Pt2AgIn [P4/mmm]; MS1; density of states within about 0.2 eV of the Fermi level: 0.232 states/eV per atom; mean Fermi velocity: 6.117 10⁵ m/s
Ti2V3Ni [R-3m]; DFT (LDA); density of states within about 0.2 eV of the Fermi level: 0.918 states/eV per atom
TiNbWRu [Pmmm]; DFT-HSE06; density of states within about 0.2 eV of the Fermi level: 0.462 states/eV per atom; mean Fermi velocity: 5.772 10⁵ m/s
Ti3CuAl2 [Pm]; HSE12+SOC; density of states within about 0.2 eV of the Fermi level: 0.315 states/eV per atom